First-principles data

When the transition state of the gas-phase reaction MoO2(acac)2 + cyclo[NHSiH2NHSiH2] → MoO(cyclo[NSiH2NHSiH2])(acac)2(OH) (singlet path; second reactant: a molecular model of a silazane ring of two Si; surface modeled: silicon nitride; acac: acetylacetonate) is calculated with ωB97X-D3(BJ), the breaking H–N bond length is 1.30 Å, the Mayer bond order for the H-N bond being cleaved is 0.37, the bond-forming Mo···N distance is 2.20 Å, the Mayer bond order between the bond-forming Mo and N atoms is 0.66, the bond-forming H···O distance is 1.18 Å and the Mayer bond order between the bond-forming H and O atoms is 0.53.